ωB97X-D3(BJ) predicts that gaseous TaCl3I⁺ (singlet, cation of: trichloroiodotantalum) has a Ta-Cl distance (center to ligand) of 2.206 Å, a Ta-I distance of 2.521 Å, a Cl-Ta-Cl angle of 110 degrees and a Cl-Ta-I angle of 109 degrees.
ωB97X-D3(BJ) predicts that gaseous TaCl2(NH2)⁻ (doublet, anion of: amidodichlorotantalum) (remark: a ground state's spin is unsure) has a Ta-Cl distance (center to ligand) of 2.352 Å, a Ta-N distance of 1.983 Å, a Cl-Ta-Cl angle of 141 degrees and a Cl-Ta-N angle of 109 degrees.